Crystal & Symmetry & Method & Remark & Energy of mixing from Ca3GeO and Ca3GeS in the Pm-3m structure [meV/atom] \\
\hline
Ca$_{6}$Ge$_{2}$SO & Fm$\bar{3}$m & SevenNet-0 (machine-learned potential) & doubtful: the cell and its end members may not have kept one structure & 19.51 \\